r2SCAN predicts that ScZn3 (space group Pnma) has a colour parameter L* of 81, an a* of -2, a CIELAB yellow-blue coordinate b* of 6 and a chroma in the CIE L*a*b* colour space of 6.
r2SCAN predicts that GaAuCu (space group I4mm) has an interband contribution to ε2 at 3 eV of 12 and an interband contribution to ε2 at 5 eV of 5.0.
r2SCAN gives AuPd6W (space group P4/mmm) a colour parameter L* of 85, an a* of 1, a CIELAB yellow-blue coordinate b* of 2 and a chroma in the CIE L*a*b* colour space of 2.
r2SCAN predicts that GaZn3Ir2Sr2 (space group Cm) has a Ga-site Vzz of 7.22 ×10²¹ V/m², a η of the EFG at Ga of 0.21, a magnitude of e²qQ/h at the Ga site of 29.9 MHz and a Ga NQR frequency ν_NQR (highest line) of 15.0 MHz.
r2SCAN gives CuNiLa2Ge4 (space group Amm2) a second-order elastic constant C44 of 64.1 GPa, a second-order elastic constant C55 of 68.4 GPa and a second-order elastic constant C66 of 55.0 GPa.
r2SCAN gives Nb5Ge2Sb (space group I4/mcm) a shortest Nb–Ge distance of 2.64 Å and a shortest Nb–Sb distance of 2.85 Å.
r2SCAN gives IrZr6P2 (space group P-62m) an unscreened Drude plasma energy of 3.22 eV, a lowest bare plasma energy over all polarisations of 2.56 eV, a position of the lowest plasmon resonance of 17.91 eV, a plasmonic figure of merit −ε′/ε″ at 633 nm of 0.10, a fraction of incident sunlight absorbed by an opaque specimen of 41 % and a T_vis of a 10 nm film of 20 %.
r2SCAN gives In2IrBa6 (space group P21/c) (remark: metallic, and in good metals electrons carry most of the heat) a B/G of 2.02, a longitudinal acoustic velocity of 2.26 km s⁻¹, a transverse sound velocity of 1.23 km s⁻¹, an average sound velocity of 1.37 km s⁻¹, a Debye temp. of 113 K and a minimum lattice contribution to the thermal conductivity of 0.20 W/(m K).